RPBE//rev-vdW-DF2 run on CoH(PF₃)₄* → Co(PF₃)₄* + H* on Co-precovered, Si-terminated CoSi₂(111) (6.1 Co/nm²), lateral cell area: 1.49 nm² (remark: an adsorbed state may be short-lived; the barrier may be far too high, as the path may not begin at the reactant's lowest pose; the program warned about an electronic state; only an estimate, as no saddle converged; the reactant is unbound in this method, so this means little) finished: transition-state energy relative to the adsorbed reactant = 1.26 eV
ωB97M-V/C-PCM//B3LYP-D4 run on aqueous-phase scission of the silicon–oxygen bond in Si(OSiH₃)F₂-OSiH₃ (a molecular model for SiO₂) by H₃PO₄, no additional explicit H2O molecules, 1 mol/L etchant, associative route (remark: this method missed its lab check) finished: relative Gibbs energy of the pre-reactive complex (25 °C, separated reactants as zero) = 26.3 kJ mol⁻¹, first transition-state free energy referenced to the reactants at infinite separation (silicon–oxygen bond formation, 25 °C) = 42.8 kJ mol⁻¹, free energy of the adduct intermediate relative to the isolated reactants at 25 °C = 36.3 kJ mol⁻¹, ΔG(TS2, Si–O cleavage + H transfer) vs. separated reactants at 25 °C = 63.2 kJ mol⁻¹, G(product complex) − G(separated reactants) at 25 °C = 44.2 kJ mol⁻¹
r²SCAN+rVV10 run on aminated monoclinic HfO₂(001) with 3.8 bridging NH₂ and 3.8 bridging OH per nm², band of the bend of NH bonded to two Hf and Mo (the higher in wavenumber of 2 such; one mode per cell) at the reacting site after the step N-H* + MoO2Cl2 → N-MoO2Cl* + HCl, A_cell = 1.1 nm² (remark: not checked against measurements; the product may have lower forms) finished: absolute IR intensity A per cell (E-field perpendicular to the surface) = 11 km/mol
r²SCAN+rVV10//rev-vdW-DF2 run on the reaction Cu(acac)2* → Cu(CH3C(O)CHC(CH2)O)(acac)* + H* on Al/Cu-terminated θ-CuAl2(101), acac: acetylacetonate (remark: this method puts whole depositions too far uphill) finished: energy of reaction with all species adsorbed separately = 0.02 eV
RPBE//rev-vdW-DF2 run on atomic C on CO-precovered (6.6 nm⁻²) Al/Co-terminated CoAl(110), lateral cell area: 0.91 nm² (remark: the same calculation in rev-vdW-DF2 missed its lab check on clean surfaces; the layer rearranges into a higher form than its reference, and a lower one may exist) finished: formation energy with CH₄(g) and H₂(g) as reference states = 2.63 eV, change in adsorbate binding energy from the clean surface (positive = weakened, negative = strengthened) = 0.68 eV
r²SCAN+rVV10 run on a-SiO₂ (normal density, bond-switching model), one Xe atom, energetically preferred site in one glass model, centered 3.67 Å from the nearest atom of the unperturbed network, closest approach Xe–O at 3.69 Å, guest at rest (remark: the glass is a bond-switching model) finished: highest harmonic frequency of the guest (host atoms fixed) = 30 cm⁻¹, rigid-host harmonic frequency ω of guest mode 2 (in descending order of frequency) = 20 cm⁻¹, 3rd highest harmonic eigenfrequency of the guest with the glass immobilised = 10 cm⁻¹
LAK on r²SCAN geometries run on amorphous In-Ga-Zn oxide (In:Ga:Zn = 2:1:2), In atom (bonded to 5 O; to 4 O without the defect; 2.66 Å from the defect) at interstitial H (charge -1; as a hydroxyl; nearest metals Zn at 2.5 Å, In at 2.7 Å, In at 2.8 Å, In at 3.0 Å and Zn at 3.1 Å) (remark: such values missed their lab check, which had only other elements; a learned potential made the glass; metals trap two of the electrons, and in HSE06 such forms are almost never as stable as charge +1; includes a lasting rearrangement of the glass) finished: ¹¹⁵In NMR quadrupolar coupling parameter C_Q = 209 MHz
r²SCAN ΔSCF on r²SCAN+rVV10 geometries run on (001)-oriented anatase TiO₂ after surface hydroxylation (4.7 × 10¹⁴ terminal OH groups/cm²), surface Ti atom (bonded to 5 O, and to C of the adsorbate; 1.5 Å below the adsorbate-free surface's top heavy atom) beside intact adsorbed 1,3-dimethylimidazol-2-ylidene, adsorbed at a surface density of 0.78 × 10¹⁴ per cm² (remark: the real surface's full reconstruction is left out; at best metastable, as a reacted form is lower; less sure for a transition metal in a compound) finished: titanium 2p3/2 core-electron binding energy shift (ΔCEBE) from the same level in the substrate = -0.18 eV, initial-state Ti 2p3/2 chemical shift referenced to the substrate signal = -0.25 eV, final-state term of ΔEB(Ti 2p3/2) relative to the substrate peak = 0.07 eV
r²SCAN+rVV10 run on 1L-ZrS₂ on polar 1L-In₂Te₃ (α-In₂Se₃ type), 2×2 on √3×√3 cells, rotated by 30°, the polar layer strained to fit (remark: not checked against measurements) finished: biaxial strain of the α-In2Se3-type In2Te3 layer = -1.82 %, absolute value of the vacuum potential step across an isolated α-In₂Se₃-type In₂Te₃ layer held at this lattice = 1.028 V, equi-biaxial in-plane strain ε∥ in ZrS₂ = 0.00 %
PBEsol on r²SCAN+rVV10 geometries run on freestanding HfO₂ membrane with (001) faces and 6 cation layers, derived from the monoclinic P21/c polymorph, 2×1 cell, bare, Ta–N codoped (1 Ta for Hf, 1 N for O) per 53 Å² cell, dopants in the outermost cation layer (remark: the same calculation in r2SCAN+rVV10 missed its lab check) finished: segregation energy from the film center, negative if favorable = -0.626 eV per Ta
harmonic transition-state theory on RPBE//rev-vdW-DF2 run on AlHI* → AlI* + H* on η2-CuAl(001) (Al/Cu-terminated, axis convention b < c < a) finished: log10 k_fwd (s⁻¹) at 200 °C = 6.4, log10 k_fwd (s⁻¹) at 300 °C = 7.6, log10 k_fwd (s⁻¹) at 400 °C = 8.5, 300 °C reverse rate constant per site at unit coverages, log10(k/s⁻¹) = 8.2
r2SCAN meta-GGA run on amorphous In-Ga-Zn-O (In:Ga:Zn = 10:1:1), O atom (bonded to 3 In and 1 Ga; 2.41 Å from the defect) at an O vacancy holding one H (charge +1; as H on metal; the missing O was bonded to 2 In and 1 Ga; nearest metals In at 1.8 Å, In at 2.2 Å, Ga at 2.8 Å, In at 3.2 Å and In at 3.6 Å) (remark: such values missed their lab check; a learned potential made the glass) finished: ¹⁷O quadrupolar coupling constant C_Q = -3.41 MHz, asymmetry parameter η of the electric field gradient tensor = 0.61
rev-vdW-DF2 on r²SCAN+rVV10 geometries run on non-crystalline GeSe₂, reaction Se-Se + H2 → Se-H + H-Se of one molecule with one Se-Se bond, lowest among the bonds of this kind examined (remark: barely checked against measurements; a learned potential made the glass; probably about 0.2 eV too low, to judge by coupled cluster on molecules; a higher saddle may lie on the way) finished: TS energy (relative to the isolated molecule and bare glass) = 0.85 eV
PBEsol ΔSCF on r²SCAN+rVV10 geometries run on buckled-dimer Si₀.₅Ge₀.₅(100)p(2×2) surface without adsorbates, C atom (in C4H10AlO; bonded to H, O and 2 C) of reacted AlMe2(OiPr) (split into C4H10AlO (on Ge and Si) and CH3 (on Si)), adsorbed at a surface density of 0.82 × 10¹⁴ per cm² (remark: not checked against measurements; one random arrangement of the alloy; other products may be lower; less sure, as electrons probably drifted into a level that the hole pulls down) finished: C 1s binding energy shift relative to C bonded to H, O and 2 C in gas-phase AlMe2(OiPr) = 0.12 eV
RPBE//r²SCAN+rVV10 run on ZnF₂ (101) surface, reaction Zn(CH3)2* → Zn vacancy + Zn(CH3)2(g) at a top Zn atom (originally bonded to 5 F), A = 1.32 nm² per surface cell (remark: not checked against measurements; a state may be metastable) finished: energy required for desorption of the etch product = -0.09 eV
RPBE//rev-vdW-DF2 run on the reaction SiClI2* → SiClI* + I* on Sc/Si-terminated ScSi(010) (axes c < a < b) (remark: further bonds break past the saddle) finished: transition-state energy relative to the adsorbed reactant = 0.06 eV
RPBE//r²SCAN+rVV10 run on bare TiN(100) facet, reaction NH3 → NH2* + H* (dissociative adsorption), lateral cell area of 1.16 nm² (remark: not checked against measurements; its electronic state is in doubt) finished: precursor-state adsorption energy before reaction (negative = bound) = -0.37 eV, reaction energy relative to the separated reactants = 0.66 eV, best-site reaction energy, separated reactants to product (best of the sites found) = 0.32 eV
rev-vdW-DF2 run on gaseous In(C13H30N3S)(Me)2 (C13H30N3S has SMILES CC(C)(C)N=S(C)(=NC(C)(C)C)[N-]C(C)(C)C), from the crystal with space group P21/c, 8 formula units per primitive cell, hypothetical packing copied from the Al analogue, an ordered model of a disordered crystal finished: dipole moment μ = 1.31 D, mean distance between bonded indium and nitrogen atoms = 2.237 Å, mean distance between bonded indium and carbon atoms = 2.174 Å
PBEsol on HSE06 geometries run on 4H-SiC [P6₃mc, hexagonal], F-on-C substitution complexed with a vanadium-on-Si substitution, 4H polytype, charge +3, spin 1/2, on the quasi-cubic site of C and the quasi-cubic site of Si, about C1 symmetry, nucleus: Si with 4 C at 1.85 to 1.94 Å and 1 V at 2.62 Å, 2.62 Å from the atom with the most spin finished: net spin within the atom's Voronoi cell = 0.024 electrons
r2SCAN meta-GGA run on Ti substituting for Si at the coincidence interface of tetragonal WSi2(110) with Si-terminated 3C-SiC(111), one solute atom per 0.71 nm², matched at 4:9 surface cells, rotated by 0.2°, SiC strained by -1.7% and -2.5% (remark: this method missed its lab check; an idealized interface, with no sites tried inside the SiC; includes a transfer of charge that parted faces wouldn't have) finished: Rice-Wang change in work of separation per solute atom, solute on the SiC fracture surface (negative if embrittling) = 2.03 eV, change in work of separation per unit area, solute on the SiC fracture surface = 0.46 J m-2
rev-vdW-DF2 run on reaction OH* → H* + O* on Al/Rh-terminated RhAl(110) precovered with 5.9 Al(CH3) per nm², lateral cell area: 1.01 nm² (remark: this method missed its lab check on clean surfaces' barriers; the layer rearranges into a higher form than its reference, and a lower one may exist; only an estimate, as no saddle converged) finished: transition-state destabilization relative to the clean surface, both energies referenced to the gas (positive = less stable) = 0.85 eV
LAK on r²SCAN geometries run on amorphous In-Ga-Zn-O (In:Ga:Zn = 2:3:1), O atom (bonded to 3 Ga; 2.80 Å from the defect) at an O vacancy holding two H (charge 0; as two H on metals; the missing O was bonded to 1 In and 2 Ga; nearest metals Ga at 1.8 Å, In at 2.2 Å, Ga at 2.4 Å, Ga at 3.4 Å and Ga at 3.8 Å) (remark: such values missed their lab check; a learned potential made the glass) finished: ¹⁷O quadrupolar coupling constant C_Q = 5.26 MHz
RPBE run on Mn substituting for Si at the coincidence interface of tetragonal MoSi₂(110) with Si-terminated 3C-SiC(111), area per solute 0.71 nm², supercell with 4:9 surface cells, rotation angle 0.1°, in-plane strains in SiC of -2% and -2.3% (remark: not checked against measurements; an idealized interface, with no sites tried inside the SiC) finished: minimum segregation energy over all sites, relative to a substitutional site in bulk MoSi₂ (negative if bound) = -1.07 eV
optB86b-vdW on r²SCAN geometries run on cubic Ni₃Si [Pm3̄m, cubic], vacancy-mediated Au diffusion, substitutional on the Ni site, paired with V_Ni (remark: the same calculation in r2SCAN missed its lab check; an upper bound) finished: extrinsic diffusion activation energy (fixed vacancy concentration) = 0.83 eV
DFT-LDA run on polar orthorhombic (Pca21) Hf0.5Zr0.5O2, (011) film at 0% biaxial strain, one quasi-random Hf16Zr16O64 cell, uniform polarization reversal through the tetragonal structure (remark: the same calculation in r2SCAN+rVV10 missed its lab check; real films switch at far lower fields) finished: intrinsic coercive field for forward switching, from the steepest slope of the energy path = 14.5 MV/cm, backward intrinsic coercive field (maximum-slope estimate from the switching path) = 14.4 MV/cm
r²SCAN+rVV10 on rev-vdW-DF2 geometries run on bare tetragonal SrTiO3(001), SrO-ended, ordered monolayer of the phosphonic acid C12H27O3P (R-PO(OH)2 → RPO3H* + H*, R = dodecyl, H* on a surface anion) (remark: not checked against measurements; a small difference, which magnifies errors; at one density or more, protons moved, so the layer isn't quite the equation's product; at one density or more, includes a rearrangement of the surface) finished: differential reaction energy per molecule from 2.20 to 3.30 molecules/nm² (negative = favorable) = -3.9 eV, differential reaction energy per molecule from 3.30 to 4.95 molecules/nm² (negative = favorable) = -3.3 eV
PBEsol on rescaled r²SCAN geometries run on cubic W [Im3̄m, cubic], unsupported 4.94-nm-thick nanosheet with (110) faces, made, thickness of 22 atomic planes (remark: not checked against measurements) finished: per-atom excess energy E_exc vs. bulk (0 K) = 0.143 eV/atom, excess energy per unit nominal surface area at 0 K = 3.58 J m-2
PBEsol ΔSCF on r²SCAN+rVV10 geometries run on Ge(111):H with a single H on every topmost Ge atom, Cl atom (in ClMoO2; bonded to Mo) of the adsorbed product of the step Ge-H* + MoO2Cl2 → Ge-MoO2Cl* + HCl, adsorbed at a surface density of 0.80 × 10¹⁴ per cm² (remark: not checked against measurements; the product may have lower forms; less sure, as electrons probably drifted into a level that the hole pulls down) finished: EB(Cl 2p3/2) − EB(Cl 2p3/2, Cl bonded to Mo in MoO₂Cl₂ gas) = -2.57 eV
r2SCAN meta-GGA run on rutile SnO₂ [P4₂/mnm, tetragonal], Ga-on-Sn substitution complexed with a Nb-on-Sn substitution, most stable configuration of each charge state (remark: not checked against measurements) finished: lowest eigenvalue of the elastic dipole tensor in charge state 0 (positive for lattice expansion) = -11.8 eV, median of the three elastic dipole tensor eigenvalues for the defect with charge 0 (positive when the crystal tends to expand) = -10.2 eV, P1 in the 0 charge state (elastic dipole principal values ordered P1 ≥ P2 ≥ P3, positive for dilatation of the crystal) = -5.0 eV
HSE06 on r²SCAN+rVV10 geometries run on polar orthorhombic (Pca21) HfO2 with Lu on 6.25% of the cation sites and compensating vacancies on 1.56% of the O sites, (111) film at -2% biaxial strain, one quasi-random Hf30Lu2O63 cell (remark: not checked against measurements) finished: calculated band gap (counting any defect levels) = 4.9 eV
r²SCAN with HSE06 band edges run on cubic Sc₂O₃, Ru in an interstitial position, at the chemical-potential limit giving the lowest formation energy, Δμ(Ru) = 0 eV (elemental reference) (remark: a lower state may be missing; not checked against measurements) finished: formation energy at the VBM for charge state +2 = -2.21 eV, formation energy at the VBM for charge state +1 = 1.70 eV, formation energy at the VBM for charge state 0 = 6.09 eV, formation energy for EF in the middle of the band gap = 3.48 eV
HSE06 on r²SCAN geometries run on amorphous oxide of Ga and Zn in the atomic ratio 1:2, O atom (neighbours Zn at 1.84 Å (which has 3 O), Zn at 1.98 Å (4 O), Zn at 2.00 Å (4 O), Zn at 2.02 Å (4 O); 3.3 Å from the defect) at an O vacancy (charge +2; the missing O was bonded to 4 Zn; nearest metals Zn at 2.4 Å, Zn at 2.5 Å, Zn at 2.7 Å, Zn at 2.8 Å and Zn at 3.2 Å) (remark: such values missed their lab check; a learned potential made the glass) finished: ¹⁷O quadrupolar coupling constant C_Q = 1.41 MHz, asymmetry parameter η of the electric field gradient tensor = 0.35